| crystal | symmetry | case | theory | remark | result |
|---|---|---|---|---|---|
| monoclinic gallium sesquioxide | - | Cr_Ga defect, charge +1, spin 1, on the Ga site with 6 O at a mean 2.00 Å, about Cs symmetry, nucleus: Ga with 6 O at 1.93 to 2.10 Å, 3.06 Å from the atom with the most spin, mean of 2 alike | HSE06 hybrid DFT | the isotropic part lacks core polarization | ⁶⁹Ga isotropic hyperfine coupling 32.6 MHz; b(⁶⁹Ga) (axial hf term, A∥ = a + 2b) 1.42 MHz |
| ZnO (P63mc) at a doping level of 1.2×10²¹ cm⁻³ (2.78% substitution of Zn by Sc) | - | periodic array of neutral dopants, at the undoped r2SCAN lattice, no spin-orbit coupling | TASK on r2SCAN geometries | the same calculation in HSE06 missed its lab check | Fermi level relative to the valence band maximum 3.192 eV; shift of the absorption edge to higher energy 1.266 eV; electron optical effective mass 0.464 m0; unscreened free-carrier plasma energy 1.87 eV |
| reaction MoH2Cp2* + H* → MoHCp2* + H2* on Mo(111) | - | - | RPBE//rev-vdW-DF2 | the barrier may be far too high, as the path may not begin at the reactant's lowest pose | ETS − EIS, with the reactants adsorbed separately as the initial state 1.30 eV |
| tantalum(IV) carbide | Fm-3m | Ru_i defect | PBEsol on r2SCAN geometries | not checked against measurements | solution energy of Ru relative to bulk Ru 9.11 eV |
| clean (-111)-oriented monoclinic HfO2 surface | - | N atom (bonded to N and O) of intact adsorbed N2O, coverage 0.76 per nm² | HSE06 ΔSCF on r2SCAN+rVV10 geometries | its lab check passed, but had no case like this; less sure, as electrons probably drifted into a level that the hole pulls down | binding energy Eb of the nitrogen 1s level with respect to the vacuum level of the surface without adsorbates (calibrated to one measured line) 411.64 eV |
| gas-phase dissociative electron attachment e⁻ + Zn(OH)(acac) → Zn(OH)⁻ + acac | - | acac: acetylacetonato | B2GP-PLYP-D3(BJ)//ωB97X-D3(BJ) | not checked against measurements | thermochemical onset at 0 K 2.70 eV |
| phosphosilicate glass with one P to eight Si (modelled as Si32P4O74) | - | reaction Si-O + HF → Si-F + H-O of one molecule with one Si-O bond, lowest found in a search over such bonds | r2SCAN+rVV10 | barely checked against measurements; the glass is a bond-switching model; probably about 0.2 eV too low, to judge by coupled cluster on molecules; the molecule may have easier ways to react | transition state energy ETS (referenced to the free gas and pristine glass) 0.42 eV |
| indium gallium zinc oxide | P2/m | V_In-H_i associate, Ga and Zn ordered in rows, charge -1, spin 1/2, on the In site with 6 O at a mean 2.19 Å, about Cs symmetry, nucleus: In with 6 O at 2.12 to 2.27 Å, 3.99 Å from the atom with the most spin, mean of 2 alike | HSE06 hybrid DFT | - | quadrupolar coupling constant CQ of ¹¹⁵In -129 MHz; ηQ 0.56; Voronoi spin population of the atom 0.000 electrons |
| zinc-blende Ge0.5Si0.5 | F-43m | Au_Si defect, ordered model, charge -1 | r2SCAN meta-GGA | rough, as its electronic state depends on the k-points; sensitive to a small gap between the defect's levels | Au self-force constant along the softest principal axis 7.3 eV/Å²; on-site force constant of Au along the intermediate principal axis 11.1 eV/Å²; on-site force constant of Au along the stiffest direction 11.2 eV/Å² |
| Ge + As system (two neutral atoms in free space) | - | lowest electronic state found | scalar-relativistic r2SCAN | - | energy of the highest occupied orbital at an internuclear distance of 1.2 Å -4.47 eV; energy of the highest occupied orbital at an internuclear distance of 1.3 Å -5.00 eV; energy of the highest occupied orbital at an internuclear distance of 1.4 Å -5.48 eV; energy of the highest occupied orbital at an internuclear distance of 1.5 Å -5.88 eV; energy of the highest occupied orbital at an internuclear distance of 1.6 Å -6.21 eV; energy of the highest occupied orbital at an internuclear distance of 1.8 Å -6.59 eV |
| In2O3 (amorphous) | - | O atom (bonded to 3 In; 2.54 Å from the defect) at an O vacancy holding two H (charge +2; as one H on metal and a hydroxyl; the missing O was bonded to 4 In; nearest metals In at 2.1 Å, In at 2.5 Å, In at 2.8 Å, In at 2.9 Å and In at 3.5 Å) | r2SCAN meta-GGA | not checked against measurements; a learned potential made the glass; without the cell's charged background, about 0.2 eV higher per unit of positive charge; with the core hole its sign may differ | O 1s binding energy shift without final-state effects, relative to the O average in the defect-free film -0.02 eV; O 1s BE shift (initial state only, same atom, defective minus pristine) 0.14 eV |
| stepped H-covered Si(001)-(2×1) with SB steps of the rebonded type | - | reaction Ge2H6(g) + H* → GeH3* + GeH4(g) (exchange with a surface group; the molecule's Ge atom gives one of its own H atoms to the leaving group, and takes the surface's) at a surface Si atom that is rebonded to a step, 4.73 nm² cell | ωB97M-V//r2SCAN+rVV10 with a CCSD(T) cluster correction | not checked against measurements; the saddle covers only part of the step | activation barrier relative to the adsorbed state 1.72 eV; TS energy vs. separated reactants 1.23 eV; backward barrier from the adsorbed products 1.70 eV; overall activation energy, largest rise from any state to a later one, with desorption included 1.72 eV |